First-principles data

V6Co16Si7 [No. 225] was studied in r2SCAN meta-GGA, where its largest site-resolved magnetic moment equals 1.22 Bohr magnetons, its magnetization equals 0.00 T, its magnitude of the spin polarisation of the Fermi-level density of states equals 0.0 % and its energy advantage of parallel spin alignment over the best alternative arrangement equals -18 meV per magnetic atom.